Calculated properties

| Crystal | Space group | Functional | Remark | Net magnetic moment [μB/atom] |
|---|---|---|---|---|
| tetragonal Ir2 Si2 Y1 | P4/nmm | r²SCAN | - | 0.00 |
| tetragonal Fe1 Pr1 Si1 | P4/nmm | GGA-PBEsol | 4f moments left out | 0.00 |
| wolframite-type ScTaO4 | - | r²SCANh | - | 0.00 |
| rhombohedral As2 O3 | R3m | r²SCAN | - | 0.00 |
| trigonal Cl6 Na1 Sr1 Tb1 | P3 | r²SCAN | 4f moments left out | 0.00 |
| Mg2AlTeI5 | Cm | r²SCAN+rVV10 | - | 0.00 |
| zinc-blende CuBr | - | r²SCAN+D4 | - | 0.00 |
| hexagonal Pb1 Pt2 Y1 | P63/mmc | r²SCAN | - | 0.00 |
| trigonal ordered Hg0.5Zn0.5Se0.5S0.5 | P3m1 | r²SCAN+rVV10 | - | 0.00 |
| monoclinic Cs2 Nb1 O6 V1 | P21 | r²SCAN | - | 0.00 |
| tetragonal P2 Ru1 Tc1 Th1 | I-4m2 | r²SCAN | - | 0.00 |
| rhombohedral Ac1 N5 Th3 | R3m | r²SCAN | - | 0.00 |